{"formula": "ZrRhIn", "sg": "Pnma, No. 62", "xc": "r²SCAN", "indium 5p occupation number per atom": 2.3, "barycentre of the filled part of the In 5p band referenced to the Fermi energy [eV]": -3.07}
{"formula": "Pd4Pt3", "sg": "C2/m, No. 12", "xc": "r²SCAN", "palladium 4d occupation number per atom": 9.2, "barycentre of the filled part of the Pd 4d band referenced to the Fermi energy [eV]": -2.59, "platinum 5d occupation number per atom": 8.9, "barycentre of the filled part of the Pt 5d band referenced to the Fermi energy [eV]": -3.21}
{"formula": "Y2O2(CN2) (yttrium dioxymonocyanamide)", "sg": "P63/mmc, No. 194", "xc": "r²SCAN", "nitrogen 2p occupation number per atom": 4.0, "nitrogen 2p band centre (filled states only, valence band top at zero) [eV]": -2.91}
{"formula": "CdF2·2H2O", "sg": "C2/m", "xc": "r2SCAN+rVV10", "cadmium 4d occupation number per atom": 10, "cadmium 4d band centre (filled states only, valence band top at zero) [eV]": -5.07, "oxygen 2p occupation number per atom": 5.1, "oxygen 2p band centre (filled states only, valence band top at zero) [eV]": -2.97, "hydrogen 1s occupation number per atom": 0.3, "hydrogen 1s band centre (filled states only, valence band top at zero) [eV]": -6.22}
{"formula": "NiAuZn6", "sg": "P4/mmm", "xc": "r²SCAN", "nickel 3d occupation number per atom": 9.1, "barycentre of the filled part of the Ni 3d band referenced to the Fermi energy [eV]": -1.81, "gold 5d occupation number per atom": 9.8, "barycentre of the filled part of the Au 5d band referenced to the Fermi energy [eV]": -5.55, "zinc 3d occupation number per atom": 10, "barycentre of the filled part of the Zn 3d band referenced to the Fermi energy [eV]": -7.92}
{"formula": "TiCuAl2", "sg": "P4/mmm", "xc": "r²SCAN", "titanium 3d occupation number per atom": 3.2, "barycentre of the filled part of the Ti 3d band referenced to the Fermi energy [eV]": -1.63, "copper 3d occupation number per atom": 9.7, "barycentre of the filled part of the Cu 3d band referenced to the Fermi energy [eV]": -3.37, "aluminum 3p occupation number per atom": 2.4, "barycentre of the filled part of the Al 3p band referenced to the Fermi energy [eV]": -3.44}
{"formula": "C3H5N5O6", "sg": "P-1, No. 2", "xc": "r2SCAN+rVV10", "nitrogen 2p occupation number per atom": 2.9, "nitrogen 2p band centre (filled states only, valence band top at zero) [eV]": -5.92}
{"formula": "Ac2H4Se", "sg": "R-3m, No. 166", "xc": "r²SCAN", "actinium 6d occupation number per atom": 1.8, "actinium 5f occupation number per atom": 0.4, "actinium 5f band centre (filled states only, valence band top at zero) [eV]": -1.42, "hydrogen 1s occupation number per atom": 1.1, "hydrogen 1s band centre (filled states only, valence band top at zero) [eV]": -1.80, "selenium 4p occupation number per atom": 4.5}
{"formula": "C6H8FeN10O2S2", "sg": "C2/c, No. 15", "xc": "r2SCAN+rVV10", "nitrogen 2p occupation number per atom": 3.0, "barycentre of the filled part of the N 2p band referenced to the Fermi energy [eV]": -6.06, "hydrogen 1s occupation number per atom": 0.4, "barycentre of the filled part of the H 1s band referenced to the Fermi energy [eV]": -9.03, "sulfur 3p occupation number per atom": 4.3, "barycentre of the filled part of the S 3p band referenced to the Fermi energy [eV]": -3.42}
{"formula": "MgRhCuIn", "sg": "F-43m, No. 216", "xc": "r²SCAN", "indium 5p occupation number per atom": 2.7, "barycentre of the filled part of the In 5p band referenced to the Fermi energy [eV]": -3.43}
{"formula": "LaIrSi", "sg": "P213, No. 198", "xc": "r²SCAN", "lanthanum 5d occupation number per atom": 2.0, "barycentre of the filled part of the La 5d band referenced to the Fermi energy [eV]": -2.47, "lanthanum 4f occupation number per atom": 0.2, "barycentre of the filled part of the La 4f band referenced to the Fermi energy [eV]": -1.79, "iridium 5d occupation number per atom": 8.1, "barycentre of the filled part of the Ir 5d band referenced to the Fermi energy [eV]": -2.92}
{"formula": "InNpCl5", "sg": "C2/c", "xc": "r2SCAN+U", "indium 5s occupation number per atom": 1.9, "indium 5s band centre (filled states only, valence band top at zero) [eV]": -1.71, "indium 5p occupation number per atom": 0.6, "neptunium 6d occupation number per atom": 2.1, "neptunium 5f occupation number per atom": 3.8, "neptunium 5f band centre (filled states only, valence band top at zero) [eV]": -1.60}